{"compound": "Ca1 H2 Te2", "space_group": "P-3m1", "method": "HISS", "computed band gap [eV]": 3.3}
{"compound": "HfSn3O8", "space_group": "Cmmm", "method": "SCAN", "computed band gap [eV]": 2.4}
{"compound": "CO2 (carbon dioxide)", "space_group": "P4_2/mnm", "method": "GW (G₀W₀@PBE)", "computed band gap [eV]": 10.4}
{"compound": "Ba1 Mg3 O6 Sr2", "space_group": "C2", "method": "r2SCAN", "computed band gap [eV]": 3.7}